Task: estimate the AM05 result for TiMnRhCo in F-43m, No. 216.
Answer: DOS near E_F (about ±0.2 eV) 0.457 states/eV per atom, ⟨v_F⟩ 2.932 10⁵ m/s, spin polarisation near the Fermi level 6.15 % and maximum site-projected spin moment 3.451 μB

Q: What does PBEsol+SOC give for a (110) slab of CoFe in Pm-3m, No. 221 (thickness t = 4.0 Å)?
A: The net spin moment is 2.26 Bohr magnetons per atom.

Task: estimate the DFT-PBEsol result for ScFe4Ga in F-43m, No. 216.
Answer: DOS near E_F (about ±0.4 eV) 0.843 states/eV per atom, spin polarisation near the Fermi level -7.17 % and maximum site-projected spin moment 1.653 μB

Task: estimate the hybrid DFT (HSE06) result for a (101) slab of IrNi5Zn4 in P4/mmm, No. 123 (thickness t = 7.8 Å).
Answer: work function Φ 4.14 eV

Q: What does DFT-PBEsol give for Zn substituting for Ga (site 2 of 2) in In4Ga3Sb7 in I-4m2 (1 in 6)?
A: The substitution energy is 0.40 eV.

Q: What does hybrid DFT (HSE06) give for a neutral Ti vacancy in Ti3Sn in Pm-3n (32-atom cell, Sn-rich) (remark: doubtful: it includes the strain energy of another functional's geometry)?
A: The defect formation enthalpy ΔH_f is 0.98 eV.

Q: What does hybrid DFT (HSE06) give for a (100) slab of CaRuCoSi2 in I-4m2, No. 119 (thickness t = 10.0 Å) (remark: doubtful: it includes the strain energy of another functional's geometry)?
A: The γ_surf is 2.04 J/m2.

Q: What does DFT-PBEsol give for a (010) slab of GaAl3N2P2 in Cm, No. 8 (thickness t = 8.6 Å)?
A: The valence band maximum below the vacuum level is 5.02 eV.